Σ3 (22-1)/(001)[1-10] asymmetric tilt grain boundary in fcc Cu, loaded normal to the GB at 0 K, lateral dimensions fixed, 42-site bicrystal, minimum width 2.5 Å, GB spacing 13 Å, 450 eV cutoff, strain relative to the clean bicrystal length, tension positive by GGA-PBEsol → normal stress (at 18% strain) 21.8 GPa, normal stress (at 19.5% strain) 22.7 GPa